Computed values

formula & symmetry & method & enthalpy of formation [eV/atom] \\
\hline
Cu3SeTe2 & Pmmn, orthorhombic & r2SCAN+rVV10 & -0.10 \\
Mg2RhSr2 & P2_1/m, monoclinic & PBEsol & -0.24 \\